Computed values

## V on Ta's site in amorphous Ta2N, mean over sites
RPBE on r²SCAN geometries results
remark: not checked against measurements; a learned potential made the glass
substitutional defect formation energy (bulk V and bulk Ta reservoirs): -0.17 eV

## Ir in place of one Pd atom 3.9 Å below the Pd(100) surface
RPBE on rescaled rev-vdW-DF2 geometries results
remark: the same calculation in rev-vdW-DF2 missed its lab check on pure metals
substitution energy of Ir for Pd relative to bulk Ir and bulk Pd: 0.39 eV

## Rh-substituted NbSi2(10-12) (Si-terminated, one Si → Rh, site depth 0.4 Å)
r²SCAN+rVV10 on rescaled rev-vdW-DF2 geometries results
remark: the same calculation in rev-vdW-DF2 missed its lab check on pure metals
substitution energy of Rh for Si relative to bulk Rh and bulk Si: 0.83 eV
E_segr from a like site at 4.1 Å depth to this site (negative if exothermic): -0.66 eV

## one Pd atom filling a monovacancy 4.3 Å beneath the Rh(111) surface
rev-vdW-DF2 results
remark: this method missed its lab check on pure metals
substitution energy of Pd for Rh relative to bulk Pd and bulk Rh: 0.30 eV

## Br substituted for one Ti atom 4.2 Å below the TiN(100) surface
r²SCAN+rVV10 on rescaled rev-vdW-DF2 geometries results
remark: the same calculation in rev-vdW-DF2 missed its lab check on pure metals
incorporation energy of Br in place of Ti (Br supplied by gaseous HBr minus ½ H2, displaced atom going to crystalline Ti): 10.08 eV

## Hf substituting for Ti in amorphous Ti38B25N37, mean over sites
PBEsol on r²SCAN geometries results
remark: not checked against measurements; a learned potential made the glass
substitutional defect formation energy (bulk Hf and bulk Ti reservoirs): 0.33 eV

## one Pd dopant at a first-layer Mo lattice site of the Mo(100) slab
BEEF-vdW on rescaled rev-vdW-DF2 geometries results
remark: the same calculation in rev-vdW-DF2 missed its lab check on pure metals
substitution energy of Pd for Mo relative to bulk Pd and bulk Mo: -1.26 eV
E_segr from a like site at 4.6 Å depth to this site (negative if exothermic): -2.15 eV

## Pd substituted for one Si atom in the top plane of the Si-terminated C49-TiSi2(021) surface, axes a < c < b
rev-vdW-DF2 results
remark: this method missed its lab check on pure metals; the real surface would probably be partly covered by its own adatoms; metastable, as the impurity lies lower away from the site
substitution energy of Pd for Si relative to bulk Pd and bulk Si: -0.05 eV
E_segr from a like site at 5.4 Å depth to this site (negative if exothermic): -0.64 eV

## Sc in place of one W atom in the top plane of the W(100) surface
BEEF-vdW on rescaled rev-vdW-DF2 geometries results
remark: the same calculation in rev-vdW-DF2 missed its lab check on pure metals
substitution energy of Sc for W relative to bulk Sc and bulk W: -2.02 eV
E_segr from a like site at 4.6 Å depth to this site (negative if exothermic): -2.69 eV

## CoSi2(110) slab with one Ni atom substituted at the Si site 3.8 Å below its Co/Si-terminated surface
BEEF-vdW on rescaled rev-vdW-DF2 geometries results
remark: the same calculation in rev-vdW-DF2 missed its lab check on pure metals
Ni-for-Si replacement energy (reference states: ferromagnetic solid for Ni, elemental solid for Si): 0.93 eV

## Pd substituted for one Mo atom 4.6 Å beneath the Mo/Si-terminated tetragonal MoSi2(110) surface
BEEF-vdW on rescaled rev-vdW-DF2 geometries results
remark: the same calculation in rev-vdW-DF2 missed its lab check on pure metals
substitution energy of Pd for Mo relative to bulk Pd and bulk Mo: 2.21 eV

## Sb in place of one Ru atom 4.4 Å below the Ru(10-11) surface
RPBE on rescaled rev-vdW-DF2 geometries results
remark: the same calculation in rev-vdW-DF2 missed its lab check on pure metals
E_form(Sb_Ru) with respect to SbH3(g) − 3/2 H2(g) and solid Ru: -0.11 eV

## Zr substituting for one W atom at a depth of 1.2 Å in Si-terminated tetragonal WSi2(112)
rev-vdW-DF2 results
remark: this method missed its lab check on pure metals
substitution energy of Zr for W relative to bulk Zr and bulk W: -0.46 eV
E_segr from a like site at 5.1 Å depth to this site (negative if exothermic): -0.74 eV

## Pt substituting for Ta in amorphous TaB2, mean over sites
r2SCAN results
remark: not checked against measurements; a learned potential made the glass
substitutional defect formation energy (bulk Pt and bulk Ta reservoirs): 1.82 eV

## Sn on Zr's site in amorphous Ni50Zr50, mean over sites
RPBE on r²SCAN geometries results
remark: not checked against measurements; a learned potential made the glass; only 2 sites gave a value
substitutional defect formation energy (bulk Sn and bulk Zr reservoirs): -0.44 eV

## single Nb_Al defect in the first atomic layer of CoAl(110) (Al/Co termination)
RPBE on rescaled rev-vdW-DF2 geometries results
remark: the same calculation in rev-vdW-DF2 missed its lab check on pure metals
substitution energy of Nb for Al relative to bulk Nb and bulk Al: 0.59 eV
E_segr from a like site at 4.1 Å depth to this site (negative if exothermic): -0.26 eV

## Pt substituting for W in amorphous W64B20N16, mean over sites
r2SCAN results
remark: not checked against measurements; a learned potential made the glass
substitutional defect formation energy (bulk Pt and bulk W reservoirs): 0.20 eV

## Ir in place of one Si atom 3.4 Å below the Si/Ti-terminated TiSi(210) surface, axes b < c < a
r²SCAN+rVV10 on rescaled rev-vdW-DF2 geometries results
remark: the same calculation in rev-vdW-DF2 missed its lab check on pure metals
substitution energy of Ir for Si relative to bulk Ir and bulk Si: 0.53 eV
E_segr from a like site at 5.0 Å depth to this site (negative if exothermic): -0.17 eV

## Ni-terminated δ-Ni2Si(100) with H substituted for one Si atom 3.5 Å below the surface, axes b < a < c, H sits at the side of the vacancy, whose formation is included
RPBE on rescaled rev-vdW-DF2 geometries results
remark: the same calculation in rev-vdW-DF2 missed its lab check on pure metals; the clean slab may be magnetic
energy to substitute H for Si, with H from ½ H2(g) and Si returned to Si(s): 2.03 eV

## Ta in place of one Co atom 1.9 Å below the ferromagnetic Co(0001) surface
RPBE on rescaled rev-vdW-DF2 geometries results
remark: the same calculation in rev-vdW-DF2 missed its lab check on pure metals
Ta-on-Co substitutional formation energy E_form with chemical potentials from the elemental solids (Co ferromagnetic): 0.03 eV
E_segr from a like site at 4.0 Å depth to this site (negative if exothermic): -0.06 eV

## one Zr dopant at a first-layer Cu lattice site of the Cu(100) slab
RPBE on rescaled rev-vdW-DF2 geometries results
remark: the same calculation in rev-vdW-DF2 missed its lab check on pure metals
substitution energy of Zr for Cu relative to bulk Zr and bulk Cu: 0.46 eV
E_segr from a like site at 5.4 Å depth to this site (negative if exothermic): 0.17 eV

## single Zn_Si defect in the first atomic layer of Ti5Si3(0001) (Si/Ti termination)
r²SCAN+rVV10 on rescaled rev-vdW-DF2 geometries results
remark: the same calculation in rev-vdW-DF2 missed its lab check on pure metals; the slab may have a lower magnetic state
substitution energy of Zn for Si relative to bulk Zn and bulk Si: 1.77 eV
E_segr from a like site at 5.1 Å depth to this site (negative if exothermic): -0.04 eV

## Sc substituted for one Ta atom 0.6 Å beneath the N-terminated (10-11) surface of ε-TaN
BEEF-vdW on rescaled rev-vdW-DF2 geometries results
remark: the same calculation in rev-vdW-DF2 missed its lab check on pure metals
substitution energy of Sc for Ta relative to bulk Sc and bulk Ta: -1.97 eV
E_segr from a like site at 3.7 Å depth to this site (negative if exothermic): -0.66 eV

## Al-terminated NiAl(100) with one Al atom in the surface plane replaced by In
rev-vdW-DF2 results
remark: this method missed its lab check on pure metals; the clean slab may be magnetic; run without spin, though it may be magnetic
E_form(In_Al) with respect to InH3(g) − 3/2 H2(g) and solid Al: -2.02 eV